Calculated properties

With rev-vdW-DF2, we obtain for Bi2ZnTiO6 (I4mm) a density of 7.74 g/cm³ and an energy above competing phases of 51 meV/atom.
With r2SCAN+rVV10, we obtain for Hg3MoO6 (R-3) a density of 9.48 g/cm³, an energy above competing phases of 248 meV/atom and a cohesive energy of 3.43 eV/atom.
In the lab, Pd2B (orthorhombic, Pnnm) shows a density of 9.93 g/cm³ (theoretical density). With PBE, we obtain for Pd2B (I4/mcm) a density of 10.34 g/cm³, an energy above competing phases of 189 meV/atom, a cohesive energy of 4.64 eV/atom and a states at Fermi level of 0.40 per eV per atom.
With r2SCAN+rVV10, we obtain for BaAuP (P63/mmc) a density of 7.98 g/cm³, a cohesive energy of 4.23 eV/atom and a states at Fermi level of 0.08 per eV per atom.
With r2SCAN+rVV10, we obtain for Ag2IBr (I41/amd) a density of 6.81 g/cm³, an energy above competing phases of 8 meV/atom and a cohesive energy of 2.66 eV/atom.
With r2SCAN+rVV10, we obtain for HgBe2F6 (C2/c) a density of 4.99 g/cm³, an energy above competing phases of 43 meV/atom and a cohesive energy of 4.37 eV/atom.
With optB86b-vdW, we obtain for LiSbTeO6 (P312) a density of 5.27 g/cm³ and an energy above competing phases of -8 meV/atom.
With r2SCAN+rVV10, we obtain for AgCu2I3 (Imm2) a density of 5.86 g/cm³, an energy above competing phases of 29 meV/atom and a cohesive energy of 2.82 eV/atom.
Calculations on CaPtAl4Si2 (P4/mmm) with r2SCAN yield a density of 4.58 g/cm³, an energy above competing phases of -10 meV/atom, a cohesive energy of 4.53 eV/atom and a states at Fermi level of 0.17 per eV per atom.
Calculations on Ba2PdAg (Amm2) with r2SCAN yield a density of 6.08 g/cm³, an energy above competing phases of 6 meV/atom, a cohesive energy of 3.18 eV/atom and a states at Fermi level of 0.60 per eV per atom.
With r2SCAN, we obtain for PrMnSi (P4/nmm) a density of 5.78 g/cm³.
Calculations on laurionite-type Ba(OH)I with r2SCAN+rVV10 yield a density of 4.75 g/cm³, an energy above competing phases of -66 meV/atom and a cohesive energy of 4.31 eV/atom.